| Compound | System | Theory | Remark | net Al growth per cycle at 200 °C [atoms/nm²] | net Ni growth per cycle at 200 °C [atoms/nm²] |
|---|---|---|---|---|---|
| thermal-mode ALD of NiAl, step 1 Ni(CH2CHCH2)2, step 2 Al(CH3)3, step 3 H2, on the Al-terminated NiAl(100) growth surface | doses: 10 Pa for 2 s then 100 Pa for 10 s then 100 Pa for 10 s, with 5 s purges | a mean-field microkinetic model on r2SCAN+rVV10//rev-vdW-DF2 (worse than guessing on published processes) | this model missed its lab check; growth from the precursor alone may be false; the model has no sink for the precursor's carbon, so any that stays limits growth; no growth of NiAl, with solid C favoured; that may be false, as this functional puts deposition too far uphill; not yet steady | 0.013 | 0.00 |